Simulation summary

| Crystal | System | Theory | Remark | Isotropic S-33 hyperfine coupling constant of the atom with the largest spin density, charge state +5 [MHz] |
|---|---|---|---|---|
| V_O–S complex near the a-HfO2/a-InGaZnO4 interface | 0.0 Å into the amorphous HfO2 from interface 1 | HSE06 | one site in one model; the passivant doesn't stay bonded at the defect; this method missed its lab check | 21.7 |